First-principles data

a mean-field microkinetic model on RPBE//rev-vdW-DF2 (worse than guessing on published processes) run on thermal ALD of ruthenium on the (0001) surface of ruthenium by sequential exposure to (η5-C5H5)Ru(CO)2CH3 and N2H4, doses: 10 Pa for 2 s then 100 Pa for 10 s, with 5 s purges (remark: this model missed its lab check; the model has no sink for the precursor's carbon, so any that stays limits growth; self-limited growth) finished: net Ru deposition per ALD cycle at 400 °C = 0.82 atoms/nm²